Simulation summary

According to ωB97M-V/SMD//B3LYP-D4 with no outer waters, the aqueous species La(C<sub>2</sub>H<sub>3</sub>O<sub>2</sub>)<sub>2</sub>(H<sub>2</sub>O)<sub>5</sub>⁺ (distorted capped square antiprismatic, singlet, ligand bound by 4 carboxyl O; ligand, in any protonation state: acetate) has a lowest La–O(carboxyl) Wiberg bond index of 0.25, a highest Wiberg bond index for coordination of the ligand's carboxyl oxygen to lanthanum of 0.26, a min. La–O(aqua) Wiberg bond order (WBO) of 0.24 and a highest WBI among the La–H2O bonds of 0.25.